At the RPBE level, Si–vacancy pair on the Zr sublattice in ZrSi2 [#63] (remark: not checked against measurements) shows a complex binding energy (energy released on pairing) for Zr vacancy and Si on Zr's site of 0.02 eV.

At the HSE level, a vacancy of Hf beside a vacancy of S in free-standing monolayer 1T-HfS2 (remark: not checked against measurements) shows a complex binding energy (energy released on pairing) for neutral pair from neutral constituents of 3.39 eV.

According to HSE, Co on W's site beside an adatom of H in free-standing monolayer 2H-WS2 (remark: not checked against measurements) has a complex binding energy (energy released on pairing) for neutral pair from neutral constituents of 2.05 eV.

At the HSE level, N on S's site beside N on S's site in the same plane in free-standing monolayer 2H-MoS2 (remark: not checked against measurements) shows a complex binding energy (energy released on pairing) for neutral pair from neutral constituents of 0.15 eV.

According to rev-vdW-DF2, O on B's site beside a vacancy of N in free-standing monolayer h-BN (remark: the same atoms are lower as another defect; not checked against measurements) has a complex binding energy (energy released on pairing) for neutral pair from neutral constituents of 6.14 eV.

At the RPBE level, Ni on Al's site paired with one Al vacancy in Ni5Al3 [Cmmm] (with the a axis shorter than b) (remark: not checked against measurements; a lower form of the defect may exist) shows a complex binding energy (energy released on pairing) for Al vacancy and Ni on Al's site of -0.05 eV.

At the GGA-PBEsol level, Al–vacancy pair on the Ca sublattice in CaAl2 [#227] (remark: not checked against measurements) shows a complex binding energy (energy released on pairing) for Ca vacancy and Al on Ca's site of 0.01 eV.

According to r²SCAN, Sc–vacancy pair on the Al sublattice in ScAl2 [#227] (remark: not checked against measurements) has a complex binding energy (energy released on pairing) for Al vacancy and Sc on Al's site of 0.47 eV.

At the HSE level, a vacancy of Se beside a vacancy of Se in the same plane in free-standing monolayer 1T-ZrSe2 (remark: depends on the cell's size; not checked against measurements) shows a complex binding energy (energy released on pairing) for neutral pair from neutral constituents of -0.22 eV.

According to rev-vdW-DF2, free-standing 2H-WSe2 monolayer containing Re_W beside V_Se (remark: not checked against measurements) has a complex binding energy (energy released on pairing) for neutral pair from neutral constituents of 0.69 eV.

According to r²SCAN, Y on Si's site paired with one Si vacancy in YSi [Cmcm] (remark: not checked against measurements; uses lower magnetic states in which it wasn't relaxed) has a complex binding energy (energy released on pairing) for Si vacancy and Y on Si's site of 1.58 eV.

According to r²SCAN+rVV10, V_Te + V_Te (adjacent, same plane) in freestanding 1L GaTe (remark: depends on the cell's size; not checked against measurements) has a complex binding energy (energy released on pairing) for neutral pair from neutral constituents of 0.46 eV.

At the r²SCAN+rVV10 level, 2V_Se (adjacent, on opposite sides of the layer) in free-standing monolayer 1T-HfSe2 (remark: depends on the cell's size; not checked against measurements) shows a complex binding energy (energy released on pairing) for neutral pair from neutral constituents of -0.49 eV.

At the GGA-PBEsol level, Sc–vacancy pair on the Al sublattice in AlSc [#221] (remark: not checked against measurements) shows a complex binding energy (energy released on pairing) for Al vacancy and Sc on Al's site of -0.02 eV.

According to r²SCAN, V_CuV_Al in Al2Cu [#140] (remark: not checked against measurements) has a complex binding energy (energy released on pairing) for Al vacancy and Cu vacancy of 0.06 eV.

According to GGA-PBEsol, V_NiV_Si in Ni2Si [#62] (remark: not checked against measurements) has a complex binding energy (energy released on pairing) for Si vacancy and Ni vacancy of 0.06 eV.

At the rev-vdW-DF2 level, a vacancy of Mo beside a vacancy of Te in free-standing monolayer 2H-MoTe2 (remark: not checked against measurements) shows a complex binding energy (energy released on pairing) for neutral pair from neutral constituents of 1.92 eV.

According to r²SCAN, Si on W's site paired with one W vacancy in W5Si3 [I4/mcm] (remark: not checked against measurements) has a complex binding energy (energy released on pairing) for W vacancy and Si on W's site of -0.44 eV.

At the HSE level, a free-standing 2H-MoSe2 monolayer with one Mo atom replaced by vanadium and one H atom adsorbed beside it (remark: the same atoms are lower as another defect; not checked against measurements) shows a complex binding energy (energy released on pairing) for neutral pair from neutral constituents of 1.26 eV.

At the GGA-PBEsol level, V_TiV_Si in TiSi2 [#70] (axes labelled so that c > b > a) (remark: not checked against measurements) shows a complex binding energy (energy released on pairing) for Si vacancy and Ti vacancy of 0.54 eV.

At the r²SCAN level, Al–vacancy pair on the Ta sublattice in TaAl3 [#139] (Al3Ti-type structure) (remark: not checked against measurements) shows a complex binding energy (energy released on pairing) for Ta vacancy and Al on Ta's site of 0.16 eV.

According to GGA-PBEsol, Cu di-vacancy in Cu [#225] (remark: not checked against measurements) has a complex binding energy (energy released on pairing) for 2 × Cu vacancy of 0.05 eV.

At the RPBE level, Si on Ni's site paired with one Ni vacancy in NiSi [Pnma] (remark: not checked against measurements) shows a complex binding energy (energy released on pairing) for Ni vacancy and Si on Ni's site of 0.25 eV.

At the r²SCAN level, Ru–Al vacancy pair in tetragonal intermetallic Ru2Al3 [I4/mmm, No. 139] (remark: not checked against measurements; uses lower magnetic states in which it wasn't relaxed) shows a complex binding energy (energy released on pairing) for Al vacancy and Ru vacancy of 0.80 eV.